trigonal Bi₂CaMg₂ (space group P3̄m1, trigonal) was studied in DFT (PBE), where its electron effective mass equals 0.03 mₑ. Within DFT (PBEsol), orthorhombic Cu₂KSe₄V (space group Ama2, orthorhombic) ((100) plane strained biaxially by -1%) (remark: doubtful) is found to have an electron effective mass of 2.67 mₑ.